Calculated properties

Compound  Symmetry  System  Functional  Result
RbZnSbI6  P312  -  HSE06+BSE  binding energy E_bind of the lowest momentum-direct exciton 0.659 eV; excitation energy of the lowest-lying bright excitonic state 2.408 eV
MgZnSc4O8  R3m  on the lattice of MgZnGa4O8  HSE06+BSE  binding energy E_bind of the lowest momentum-direct exciton 0.593 eV; excitation energy of the lowest-lying bright excitonic state 5.139 eV; refractive index at λ = 589 nm from the Bethe–Salpeter equation 2.000
C3FN  P21/m  -  HSE06+BSE  binding energy E_bind of the lowest momentum-direct exciton 3.923 eV; excitation energy of the lowest-lying bright excitonic state 4.468 eV
LiO  P-62m  +2% uniaxial strain along [1-100]  HSE06+BSE  binding energy E_bind of the lowest momentum-direct exciton 3.279 eV